Q: What does r2SCAN meta-GGA give for the (311) surface of MgAgIn (F-43m)?
A: The surface energy is 0.74 J/m^2.